## Ca$_5$MgTe$_5$S (Cm, No. 8)
DFT-r2SCAN results
directionally averaged hole effective mass (harmonic mean): 0.437 m₀

## Mg2SbN3 (C2/c)
DFT-PBEsol results
directionally averaged hole effective mass (harmonic mean): 0.538 m₀
G$_H$: 66.06 GPa
Young's modulus (Voigt–Reuss–Hill average): 169.4 GPa
Poisson's ratio ν$_H$ in the Hill approximation: 0.282
longitudinal wave speed c$_L$ in a polycrystal: 6.862 km s⁻¹

## CH$_7$N$_7$O$_4$ (Pc, No. 7), -2% (001) biaxial strain
rVV10 results
remark: doubtful
directionally averaged hole effective mass (harmonic mean): 3.917 m₀

## γ-MgH$_2$ (Pbcn, No. 60), uniaxially strained by -1.6% along [010]
r2SCAN+D4 results
directionally averaged hole effective mass (harmonic mean): 1.110 m₀
E$_{strain}$: 0.717 meV per atom
uniaxial tensile stress (negative in compression): -1.315 GPa

## Cs2TiI3Cl3 (Fmm2)
DFT-r2SCAN results
directionally averaged hole effective mass (harmonic mean): 0.724 m₀

## CaOF (C2/m, No. 12), +2.4% (001) biaxial strain
DFT (LDA) results
remark: doubtful
directionally averaged hole effective mass (harmonic mean): 7.021 m₀

## ZnHfO$_3$ (R$\bar{3}$c, No. 167)
DFT-PBEsol results
directionally averaged hole effective mass (harmonic mean): 1.381 m₀

## SO$_2$ (Aea2, No. 41), under an applied pressure of 1 GPa
PBEsol+D3 results
directionally averaged hole effective mass (harmonic mean): 1.496 m₀